Computed values

Within RPBE on r²SCAN+rVV10 geometries, the Pt(111)/w-Al0.67Sc0.33N(0001)/Pt(111) capacitor in short circuit (8 cation planes thick, ordered alloy with zigzag chains of the rarer cation, fcc Pt strained to fit the film, abrupt single-domain model, polarized from bottom to top, with one N vacancy in the layer of cation plane 7 from the bottom, one per 55 Å², neutral cell) (remark: not checked against measurements) is found to have an E_f(vacancy) (vs. N2 at 0 K, uncorrected) of 2.86 eV.

the CH3CH(CH3)NCCH3* → CH3CH(CH3)NCCH2* + H* step on the (001) face of Al/Cu-terminated η2-CuAl, indexed with b < c < a was studied in rev-vdW-DF2 (remark: not checked against measurements), where its ΔrE for separately adsorbed species equals 0.15 eV.

Within DFT (PBEsol), hexagonal Ge (germanium) (P63/mmc, #194) (hexagonal-diamond structure, in tension along [0001], other stresses relaxed) (remark: not checked against measurements) is found to have an engineering strain corresponding to the ideal tensile strength of 17.5 %.

The reaction Si-O + CH3OH → Si-OCH3 + H-O of one molecule with one Si-O bond in OH-containing amorphous SiO2 (OH/Si molar ratio 1/6, cell composition Si36O75H6) (single typical site: bond length 1.64 Å, Si under attack with 4 O neighbors, departing O with 2 Si neighbors and a bond angle of 132°) was studied in rev-vdW-DF2 on r²SCAN+rVV10 geometries (remark: the same calculation in r2SCAN+rVV10 missed its lab check on reaction energies; the glass is a bond-switching model; includes a lasting rearrangement of the glass), where its reaction energy relative to the gas-phase molecule and the pristine glass (negative = exothermic) equals 0.76 eV.

Within ωB97X-D3(BJ), the gas-phase ligand exchange TiH(N(CH3)2)2Cl + SiH4 → TiH2(N(CH3)2)2 + SiH3Cl is found to have a ΔrS(298 K, 1 bar) of 18.1 J/(mol K) and a reaction zero-point energy change ΔE_ZPE of -3.4 kJ/mol.

Within PBEsol ΔSCF on r²SCAN+rVV10 geometries, a surface Ti atom (bonded to 6 O; 1.5 Å below the adsorbate-free surface's top heavy atom; Ti-O 1.83 to 2.18 Å) beside intact adsorbed ZrCl4 on hydroxylated anatase TiO2(001) surface (4.7 terminal OH/nm²) (θ = 0.78 nm⁻²) (remark: its lab check passed, but had no case like this; the real surface's full reconstruction is left out; its calibration, in a metal, may not carry over; less sure, as electrons probably drifted into a level that the hole pulls down; less sure for a transition metal in a compound) is found to have a Ti 2p3/2 core ionization energy (relative to the vacuum level of the surface with no adsorbate, calibrated using one experimental peak) of 463.01 eV.

Within LAK ΔSCF on r²SCAN geometries, a Zn atom (with a share of the trapped electrons; neighbours O at 1.97, 1.98 and 2.16 Å; nearest metal Zn at 2.48 Å; 1.66 Å from the defect) at an O vacancy holding one H (charge -1; as H on metal; the missing O was bonded to 4 Zn; nearest metals Zn at 1.6 Å, Zn at 1.7 Å, Zn at 1.7 Å, Zn at 2.2 Å and Zn at 3.5 Å) in amorphous ternary oxide containing gallium and zinc in a mole ratio of 1 to 5 (remark: not checked against measurements; a learned potential made the glass; metals trap two of the electrons, and in HSE06 such forms are almost never as stable as charge +1; without the cell's charged background, about 0.2 eV higher per unit of positive charge) is found to have a Zn 2p BE shift vs. mean Zn BE of the defect-free film of -0.08 eV.

A C atom (in a molecule with no bond to the surface; bonded to 3 H and O) of intact adsorbed SiMe3(OMe) on hydroxylated α-Al2O3(0001), with 15.3 bridging OH per nm² (coverage 0.73 per nm²) was studied in HSE06 ΔSCF on r²SCAN+rVV10 geometries (remark: not checked against measurements), where its C 1s core-level shift vs. C bonded to 3 H and O in gas-phase SiMe3(OMe) equals -0.96 eV.

The etch step (*C)3Si• + HCl(g) → (*C)3SiCl + H(g) (the dangling bond taking Cl from HCl) on 4H-SiC(0001):H (1 H per top Si) (0.98 nm² supercell) was studied in r²SCAN+rVV10 (remark: on the hexagonally stacked one of this polytype's two terraces), where its zero-point energy correction to the barrier relative to the adsorbed reactant equals -0.10 eV, its ZPE(TS) − ZPE(separated reactants) equals -0.08 eV, its zero-point energy term in the adsorption energy of the pre-reaction complex equals 0.02 eV and its zero-point energy correction to the reaction energy from separated reactants to separated products equals -0.13 eV.

the reactant complex of the gas-phase abstraction Ti(N(CH3)2)2Cl2 + CH3 → Ti(N(CH3)2)2Cl + CH3Cl (doublet state) was studied in PBE0-D3(BJ)//ωB97X-D3(BJ) (remark: not checked against measurements), where its relative enthalpy at 298 K (vs. separated reactants) equals -6.4 kJ/mol.

Within r²SCAN+rVV10, the reaction GaCl3(g) + H* → GaCl2* + HCl(g) (exchange with a surface group; the molecule's Cl atom bonds to the surface group's H atom, and the rest of the molecule stays on the surface) at a surface N atom on H-covered AlN(000-1) (H on three of every four top atoms, 1.00 nm² cell) (remark: its k-points omit Γ, so the gap may be too wide) is found to have a pre-reaction HOMO level of the slab relative to E_vac of -4.29 eV, an energy of the slab's lowest unoccupied state relative to the vacuum level before reaction of -0.70 eV, a slab HOMO energy vs. vacuum after reaction (any gas-phase product removed) of -5.75 eV and an E_LUMO of the reacted slab vs. vacuum (any gas-phase product removed) of -1.89 eV.

Within rev-vdW-DF2//r²SCAN+rVV10, the etch step (*Si)2SiBr2 + HBr(g) → (*Si)SiBr3 + *SiH (HBr breaking the Si-Si back bond; once the site has reacted with 1 Br2) on Br-terminated Si(100)-(2×1), one Br per dimer atom (surface unit cell of 1.18 nm²) (remark: not checked against measurements; includes the strain of a crowded layer; one ligand starts as a bridge to another atom; other bonds change too) is found to have an E(product) − E(separated reactants) of 0.38 eV and a lowest reaction energy found among the sites, separated reactants to product of -0.27 eV.

Within PBEsol on HSE06 geometries, interstitial W in zinc-blende SiGe (F-43m) (an ordered alloy, charge +1, spin 1/2, about C3v symmetry, nucleus: Si with 4 Ge at 2.40 to 2.41 Å, 6.04 Å from the atom with the most spin, mean of 3 alike) (remark: sensitive to the k-mesh) is found to have a net unpaired spin inside the atomic Voronoi polyhedron of 0.008 electrons.

Within LAK on r²SCAN geometries, an O atom (bonded to 1 In and 2 Zn; 3.32 Å from the defect) at an O vacancy (charge 0; the missing O was bonded to 1 Ga and 2 Zn; nearest metals Ga at 1.4 Å, Zn at 1.5 Å, Zn at 2.1 Å, Zn at 3.1 Å and In at 3.5 Å) in In-Ga-Zn oxide (amorphous, 2:1:3 metal atomic ratio) (remark: such values missed their lab check; a learned potential made the glass) is found to have a nuclear quadrupole coupling constant C_Q of ¹⁷O of 5.69 MHz.

Within r²SCAN molecular dynamics, one impact of a neutral 25 eV Ar atom on bare m-ZrO2(-111) surface (normal incidence, aimed 0.1 Å from the highest Zr atom, on a line passing 1.71 Å from O at the top and 0.10 Å from Zr 0.9 Å below the top, slab at 0 K, depth measured below the host's highest atom, negative above it) (remark: one trajectory, not a mean) is found to have a distance from the impinging particle to its closest neighbor after 40.9 fs of simulation time of 2.36 Å, a distance from the impinging particle to its closest neighbor after 55.2 fs of simulation time of 2.89 Å and a distance from the impinging particle to its closest neighbor after 67.5 fs of simulation time of 3.46 Å.

Within LAK on r²SCAN geometries, an O atom (neighbours Ga at 1.86 Å (which has 4 O), Ga at 1.90 Å (5 O), Ga at 2.13 Å (5 O), Zn at 2.15 Å (3 O); 3.45 Å from the defect) at an O vacancy (charge 0; the missing O was bonded to 2 Ga and 1 Zn; nearest metals Zn at 1.6 Å, Ga at 1.7 Å, Ga at 1.7 Å, Ga at 3.2 Å and Ga at 3.7 Å) in amorphous ternary oxide containing gallium and zinc in a mole ratio of 5 to 1 (remark: such values missed their lab check; a learned potential made the glass) is found to have a nuclear quadrupole coupling constant C_Q of ¹⁷O of -1.73 MHz and a quadrupole asymmetry parameter η of 0.52.

interstitial O in the near-interface region of the Al2O3/Al0.25Ga0.75N(0001) system (0.9 Å into the amorphous Al2O3 from interface 1, the Ga face, (0001), of Al0.25Ga0.75N against Al2O3, bonded to 3 Al at charge +1, bonded to 3 Al at charge -2) was studied in HISS (remark: one site in one model; the defect moves or rebonds away from this site; its depth differs with its charge; the same calculation in HSE06 missed its lab check), where its ε(+1/0) − E_VBM, Al0.25Ga0.75N equals 1.15 eV.

Within LAK with a full core hole on r²SCAN geometries, an O atom (neighbours Ga at 1.86 Å (which has 4 O), Ga at 1.93 Å (4 O), Ga at 2.00 Å (5 O)) in amorphous ternary oxide containing indium and gallium in a mole ratio of 1 to 2 (quenched structure 6, no defects, broadening of 1 eV, energy axis shifted so the ZnO peak matches experiment) (remark: such values missed their lab check; a learned potential made the glass) is found to have a X-ray absorption onset E_onset at the O K edge (0.25 Mb criterion) of 532.76 eV, a center of gravity of the O K-edge absorption from 528 to 548 eV of 538.80 eV, a position of the 1st of 3 absorption peaks at the O K edge of 535.2 eV, an O K-edge NEXAFS peak energy (2nd peak out of 3) of 538.5 eV and an O K-edge photoabsorption peak location (no. 3 of 3) of 546.8 eV.

N2O* on CO-precovered Ru(0001), 9.8 CO nm⁻² (1.02 nm² surface supercell) was studied in RPBE//rev-vdW-DF2 (remark: the same calculation in rev-vdW-DF2 missed its lab check on clean surfaces), where its adsorbate binding energy (negative = attractive) equals 0.11 eV.

scission of Al(C2H5)2(CH3O)* into Al(C2H5)(CH3O)* and C2H5* on Al-terminated ZrAl3 (110) in the D0₂₃ (ZrAl3-type) structure was studied in optB88-vdW//rev-vdW-DF2 (remark: this method puts whole depositions too far uphill), where its ΔrE for separately adsorbed species equals -0.17 eV.

The reaction Mg-O-H* + TiCl4 → Mg-O-TiCl3* + HCl (next cycle's ligand exchange; following O-H* + MgCp2 → O-Mg(C5H5)* + CpH and then O-Mg(C5H5)* + H2O → O-Mg(OH)* + CpH; the grafted Mg is bonded to two O and one OH of the surface) on (101) surface of α-cristobalite SiO2 with 4.9 Q³ silanols per nm² (1.63 nm² surface cell) was studied in r²SCAN+rVV10 (remark: not checked against measurements; includes a rearrangement of the surface; other bonds change too; the reference surface relaxed to a lower form; the starting fragment isn't quite the equation's), where its reactant adsorption energy (negative if bound) equals -1.40 eV.

The Al recoil in cubic AlSb (aluminum antimonide) (F-43m, #216) (primary knock-on atom with 4 bonds to antimony, 0 K simulation cell of 144 atoms, launched roughly 3° off [-1-1-1] and 68° from head-on toward a bonded neighbor, launch line passing 2.3 Å from the antimony atom 4.6 Å ahead) was studied in r²SCAN molecular dynamics (remark: not checked against measurements; may depend on the cell's size, as an interstitial ended nearer an image of its vacancy; from the kinematics of one head-on collision with a free atom), where its minimum hydrogen ion kinetic energy to reach the recoil threshold for any stable defect equals 171 eV, its minimum helium ion kinetic energy to reach the recoil threshold for any stable defect equals 52.7 eV, its minimum boron ion kinetic energy to reach the recoil threshold for any stable defect equals 29.0 eV, its minimum fluorine ion kinetic energy to reach the recoil threshold for any stable defect equals 24.4 eV, its minimum argon ion kinetic energy to reach the recoil threshold for any stable defect equals 24.6 eV and its minimum arsenic ion kinetic energy to reach the recoil threshold for any stable defect equals 30.4 eV.

Within r2SCAN meta-GGA, an O atom (bonded to 2 In and 2 Zn; 3.89 Å from the defect) at an O vacancy holding one H (charge +1; as H on metal; the missing O was bonded to 3 In and 1 Zn; nearest metals In at 2.1 Å, In at 2.2 Å, In at 2.5 Å, Zn at 2.7 Å and In at 3.6 Å) in amorphous In-Zn oxide (In:Zn = 2:1) (remark: not checked against measurements; a learned potential made the glass; includes a lasting rearrangement of the glass; without the cell's charged background, about 0.2 eV higher per unit of positive charge; with the core hole its sign may differ) is found to have an initial-state oxygen 1s core-electron binding energy minus its mean value in the film without defects of 0.40 eV and an initial-state O 1s core-level binding energy shift relative to the same atom in the defect-free structure of -0.06 eV.

Cl on Se's site next to interstitial H in zinc-blende ZnSe (F-43m) (charge 0, C2v symmetry, local vibrational mode: the highest of 4, an asymmetric Zn-H-Zn stretch) was studied in r2SCAN meta-GGA (remark: rough, as the stretch pulls hard on its neighbours), where its ω_harm equals 1622 1/cm, its vibrational wavenumber in the harmonic approximation using a cell with 64 sites and a single k point equals 1623 1/cm and its harmonic vibrational frequency of the deuterated defect (H → D) equals 1151 1/cm.

Ni segregated to the coincidence interface between Mo(110) and body-centered cubic Ta(110) (solute coverage 1 atom per 0.63 nm², 9:8 coincidence cell, 19.5° rotation, Ta strained 1.1% and 1.1%) was studied in r2SCAN meta-GGA (remark: this method missed its lab check; an idealized interface, with no sites tried inside the Ta; an atom of the conductor has entered the other material), where its Δ(2γ_int) per solute atom in the Rice-Wang model, solute on the Mo fracture surface (negative = embrittling) equals -0.37 eV and its work of separation with solute minus that without, per area (solute on the Mo side of the fracture) equals -0.09 J m⁻².

N2H4* → NH2NH* + H* over Mo(110) carrying 1.1 PhMe/nm² (1.75 nm² surface supercell) was studied in optB88-vdW//rev-vdW-DF2 (remark: the same calculation in rev-vdW-DF2 missed its lab check on clean surfaces' barriers), where its activation barrier relative to the adsorbed reactant equals 0.55 eV and its reverse barrier referenced to the products adsorbed separately equals 1.87 eV.

Within r²SCAN+rVV10, the reaction F* + SiF3* → SiF4 (ligand's removal by a reducing agent's fragment; following SiF4 → SiF3* + F*; the grafted Si is bonded to one Co of the surface) on clean (0001) surface of Co (surface cell area 0.84 nm²) (remark: not checked against measurements) is found to have a reaction energy to the separated products of 0.38 eV and a pre-desorption reaction energy (to adsorbed products) of 0.71 eV.

antipolar orthorhombic (Pbca) HfO2 with Al on 6.25% of the cation sites and Ta on 6.25% of the cation sites (clamped to the polar phase's (001) plane at 0% biaxial strain, in its own lowest orientation, one quasi-random Hf28Al2Ta2O64 cell) was studied in r²SCAN+rVV10, where its crystal volume per cation-sublattice site equals 32.59 Å^3 and its mean biaxial stress (tension positive) equals 3.2 GPa.

layered hexagonal (held flat) AlN with Zn on 8.33% of the cation sites and Ti on 8.33% of the cation sites (clamped to the wurtzite phase's (0001) plane at +3% biaxial strain, one quasi-random Al40Zn4Ti4N48 cell) was studied in DFT-LDA (remark: not checked against measurements), where its a-axis lattice parameter equals 3.213 Å and its lattice constant c equals 4.271 Å.

the reaction cyclo[C(CHC)CCHCHCH]* → cyclo[CCCHCHCH]* + CHC* on Al-terminated Ni2Al3(10-11) was studied in r²SCAN+rVV10//rev-vdW-DF2 (remark: not checked against measurements), where its ΔrE for separately adsorbed species equals 0.02 eV.

An O atom (bonded to 2 Si at 1.61 to 1.62 Å with an angle of 133°; 5.0 Å from the defect's centre; 1.9 Å into the amorphous SiO2 from the interface) at an O vacancy (charge 0; 3.1 Å into the amorphous SiO2 from the interface) in a stack of a-Al2O3 on a-SiO2 was studied in HSE06 hybrid DFT (remark: one small model of the interface), where its IAO partial charge on O in the ground state equals -0.90 e.

P_{O} in beta-gallia (4-coordinate O site, mean O–Ga bond length 2.01 Å, spin-only moments 0 μB (charge +5) and 1 μB (charge +4)) was studied in r²SCAN + one-dimensional multiphonon theory with HSE06 coupling (remark: it has rearranged away from the named sites; the same atoms are lower as another defect; one charge is never the lowest (negative U); an unsure charge correction; from an extrapolated curve; near or past the s-wave limit, so it only shows fast capture; such values missed their lab check badly, and real capture can be far faster), where its σn(T = 300 K) for direct multiphonon capture of an electron at a defect of charge +5 equals 5.4e-14 cm².